PBEsol + Landauer transport run on Σ19 (532)[-111] symmetric tilt grain boundary in L12 Al3Sc (remark: the same calculation in r2SCAN missed its lab check on pure metals' clean boundaries) finished: Sharvin-corrected specific resistance = 2.32 fΩ m², mean reflection coefficient for electrons = 56.8 %, Landauer conductance per unit cross-sectional area = 0.2448 ×10¹⁵ S/m²
LAK + Landauer transport run on Σ59 (553)[1-10] symmetric tilt grain boundary in fcc Al (remark: the same calculation in r2SCAN missed its lab check) finished: Sharvin-corrected specific resistance = 0.382 fΩ m², mean reflection coefficient for electrons = 34.1 %, Landauer conductance per unit cross-sectional area = 0.8926 ×10¹⁵ S/m²